Im-3m Fe(100) on Fm-3m Pd(100) | r2SCAN+rVV10 | work of separation 5.54 J/m² | shortest distance across 2.59 Å | contact potential -1.20 eV